Crystal; Symmetry; System; Theory; Remark; Electron band mass [mₑ]; experiment
GaAlIn₂O₆; Cm; -; DFT (r2SCAN); -; 0.25; -
ZnMgSr₄B₄O₁₂; C2/m; -; mBJ; -; 0.54; -
ThSiO4; I41/amd; -; DFT-PBEsol; -; 1.06; -
Sn₂ZrGeSi₂N₈; Pm; -; mBJ; -; 0.38; -
HgCd₂Mg₂S₅; R3m; -; PBE+D3; -; 0.16; -
ZnInAlO4; Imma; -; PBE+D3(BJ); -; 0.26; -
Ga₂GeSiO₇; Cm; -; rSCAN; -; 0.35; -
Ru2GeSi; P21; -; DFT (r2SCAN); doubtful: the gap is so narrow that the bands may be inverted; 1.16; -
Zn₂SeTe; Pmn2₁; -; DFT-PBEsol; -; 0.09; -
3R-MoS2; R3m; -; DFT-PBEsol; -; 0.60; MoS2 (P63/mmc): electron mass = 0.85 m_e (approximate, electron-doped surface layer, density of order 1e13 cm-2, ARPES)
LiBaF3; Pm-3m; -; DFT (r2SCAN); -; 0.60; -
CdMg₃S₄; Pm3̄m; -; DFT (r2SCAN); -; 0.22; -
potassium yttrium tetrafluoride (KYF₄); R3̄m; -; DFT (LDA); -; 0.56; -
VAlC₂; P6₃mc; -; DFT-PBEsol; -; 0.62; -
WMoS4; Cm; sheet, 1 layer; PBE+D3(BJ); -; 0.43; -
SnSi₂Ge₃; I4̄m2; -; RPBE; -; 0.15; -
Ga₃Sc₅O₁₂; R3; -; DFT (r2SCAN); -; 0.62; -
Sb₄SeS₃I₄; Pm; -; DFT (LDA); -; 0.38; -
HfGeSi2O8; C222; -; DFT-PBEsol; -; 0.54; -
In₄TeSeS₂; Pm; -; DFT (LDA); -; 0.09; -
ThSe₂S; Pm; -; r²SCAN+D3(BJ); doubtful; 0.44; -
hafnium silicate (HfSiO₄); Cmmm; -; DFT-PBEsol; -; 0.52; -
Al₃As₂Sb; Imm2; -; PW91; -; 0.34; -
NaAg3C2O6; P-3m1; -; DFT-PBE; -; 0.49; -
VNbTa₂O₁₀; Pm; -; DFT (r2SCAN); doubtful; 1.88; -
Hg₂MgTe₃; I4̄m2; -; DFT (r2SCAN); -; 0.05; -
ZnCd3S3Se; Cm; -; DFT-PBEsol; -; 0.11; -
SnGe₂N₄; P2₁/m; -; RPBE; -; 0.19; -
Ta₂ScLaO₈; I4̄; -; DFT-PBEsol; -; 3.51; -
rock-salt barium telluride; -; -; DFT-PBEsol; -; 0.35; -
SnSiO₄; C2; -; PW91; -; 0.63; -
SnHf₂S₂Se₄; Cm; -; r²SCAN+D3(BJ); doubtful; 0.62; -